First-principles data

chalcopyrite AgGaSe<sub>2</sub> (temperature: 300, doping: 20) was studied in a constant relaxation time in r2SCAN with spin-orbit coupling, where its p-type Seebeck coefficient S (CRTA, p = 10²⁰ cm⁻³, T = 300 K) equals 130 uV/K.